GGA-PBEsol run on lithium tetrabromozincate (Li₂ZnBr₄) (P4̄2m) finished: θ_D^el = 144.5 K
GGA-PBEsol run on ordered Cs₀.₅Rb₁.₅S (P4̄m2) finished: θ_D^el = 147.7 K
LDA run on GaAsS4 (I-4) (remark: doubtful: it relaxed to a cell whose proportions differ from the given one's by over 8%) finished: θ_D^el = 269.0 K
GGA-PBEsol run on NbAu₃ (P4/mmm) finished: θ_D^el = 222.3 K